r2SCAN molecular dynamics run on magnesium oxide (MgO) (Fm-3m), knocked-on oxygen atom, PKA bonded to 6 Mg, 184-atom supercell, 0 K, recoil along [-0.24 -0.73 1], 37° from the direction to a bonded neighbor, impact parameter 0.7 Å relative to the O atom 2.9 Å ahead (remark: this method missed its lab check in oxides; an atom ends near the limit at which its site counts as vacant) finished: threshold displacement energy for Frenkel pair formation (not necessarily involving the struck atom) = 23.7 eV
a collision-limit estimate on PBE0-D3(BJ) run on gas-phase reaction NbF4(NH2) → NbF4 + NH2 (remark: not checked against measurements) finished: log₁₀ of the upper-bound high-pressure-limit rate coefficient in s⁻¹ at 200 °C = -18.3, log₁₀ of the upper-bound high-pressure-limit rate coefficient in s⁻¹ at 300 °C = -11.9, log₁₀ of the upper-bound high-pressure-limit rate coefficient in s⁻¹ at 400 °C = -7.4
r2SCAN-D4//PBE0-D3(BJ) run on the gas-phase reaction [NiBr2]2 → 2 NiBr2 (remark: not checked against measurements; a ground state's spin is unsure) finished: enthalpy of dissociation at 298 K = 126.1 kJ/mol
r2SCAN+rVV10 run on Rh_2 cluster adsorbed on Ag(111), lowest-energy flat-lying configuration finished: shortest Rh-Rh distance in the cluster = 2.34 Å, closest contact with a surface Ag atom = 2.67 Å, cluster charge by Bader (QTAIM) partitioning = -0.10 e, sum of the Hirshfeld spin moments of the cluster atoms = 2.8 Bohr magnetons, adhesion energy relative to the free cluster frozen in its supported geometry (positive = bound) = 4.54 eV
ωB97M-V/SMD//B3LYP-D4 run on the second intermediate in the aqueous cleavage of the Hf-N bond of Hf(NH2)3-NHHf(NH2)3 (a cluster model of a nitrogen-rich nitride of Hf) by H2O2 (keeping its O-O bond), 3 further explicit waters, etchant at 1 mol/L, a path on which the metal first binds the new group; at this point: with the bond whole and a new group other than water on the metal finished: Wiberg bond order (WBO) of the hafnium–nitrogen bond to the leaving group = 0.42, IAO partial charge of the central Hf = 1.56 e, partial charge on the leaving nitrogen from intrinsic atomic orbital analysis = -0.96 e
scalar-relativistic r2SCAN run on an isolated pair of neutral Cu and Hf atoms, lowest electronic state found, classical scattering by the repulsive part of the potential, Cu striking Hf at rest, by laboratory energy (remark: not checked against measurements) finished: nuclear stopping cross-section S_n(E) at E = 136 eV = 215 eV Å², nuclear stopping cross-section S_n(E) at E = 407 eV = 420 eV Å², nuclear stopping cross-section S_n(E) at E = 1356 eV = 820 eV Å², nuclear stopping cross-section S_n(E) at E = 4068 eV = 1390 eV Å²
RPBE//rev-vdW-DF2 run on C2H6_ads on ruthenium (0001) (remark: the same calculation in rev-vdW-DF2 missed its lab check) finished: ΔE_ads (negative for stable adsorption) = 0.26 eV, formation energy relative to CH4(g) and H2(g) = 1.09 eV
ωB97M-V/SMD//B3LYP-D4 with no outer waters run on aqueous conversion of [In(C2H4NO2)(H2O)4]²⁺ (octahedral, singlet, ligand bound by 1 amine N and 1 carboxyl O) to [In(C2H4NO2)(H2O)5]²⁺ (capped trigonal prismatic, singlet, ligand bound by 1 amine N and 1 carboxyl O), balanced by liquid water; ligand, in any protonation state: glycinate (remark: not checked against measurements) finished: ΔG⦵ at 25 °C = 15.8 kJ/mol
HSE06 run on H_i in the interfacial region of Si4O5N2 on Si(001), site in a-Si4O5N2 at 0.5 Å from interface no. 1, coordinated by 1 Si in the +1 state and by 1 Si in the -1 state (remark: one site in one model; one charge is only metastable; includes a wider rearrangement of the stack; a lower state of another sort isn't counted; the H stays a proton, with its electrons on the stack's own atoms; not converged with the cell's size; this method missed its lab check; includes rebonding) finished: vertical trap level E_T − E_V(Si) for charge 0 → +1 = -0.08 eV, reorganisation energy released in charge state +1 after vertical charge transition from 0 = 1.25 eV, ΔQ (+1/0) = 15.4 amu^½ Å
ωB97M-V/SMD//B3LYP-D4 with 12 explicit outer waters plus a DLPNO-CCSD(T) correction found without them run on aqueous equilibrium [Sn(H2O)6]⁴⁺ + Cl⁻ ⇌ [SnCl(H2O)5]³⁺ + H2O (remark: the same calculation in ωB97M-V/SMD missed its lab check; the method's mean absolute error on like measurements is 2.3 log units) finished: log₁₀ K_bind (25 °C) = 7.0
transition-state theory on optB88-vdW//r2SCAN+rVV10 run on a-HfO2 (6.7 OH/nm²), reaction Hf(NEtMe)4 → HfC12H32N4(H)* (in which the surface's O-H bond parts, with what it took from the surface in brackets; Hf(NEtMe)4 = tetrakis(ethylmethylamido)hafnium) at a full inhibitor layer of bis(dimethylamino)dimethylsilane (bound by SiMe2(NMe2)2 + H* → SiC4H12N* + C2H7N; 1.7 per nm²), 1.19 nm² surface unit cell, gas-phase pressure of 10 Pa (remark: not checked against measurements; one patch of a glass that a learned potential made; with estimated vibrations) finished: k_B T² d ln k/dT for the reaction from the adsorbed state at 250 °C = 0.49 eV, log10 k_fwd (k_fwd in s⁻¹, adsorbed reactant) at 250 °C = 6.6, log10 of the site-normalized forward reaction rate in s⁻¹ at 250 °C, treating the reaction as irreversible = 1.9
ωB97M-V//ωB97X-D3(BJ) run on gas-phase dissociation GeMe3(acac)⁻ → GeMe2(acac)⁻ (rearranged) + CH3, acac: acetylacetonato (remark: not checked against measurements; the ion is at best metastable) finished: ΔE of dissociation at 0 K = 1.13 eV